Crystal & Case & Method & Remark & WF [eV] \\
\hline
C & freestanding sheet, two layers, parallel, C over C & r²SCAN & doubtful & 4.32 \\
VS2 & sheet, two layers, parallel, S over V & LDA & doubtful & 6.31 \\
NbS2 & sheet, two layers, parallel, S over Nb & r²SCAN & - & 5.48 \\
GeSSe & sheet, two layers, turned 180°, S over Se & PBE+D3(BJ) & doubtful & 5.51 \\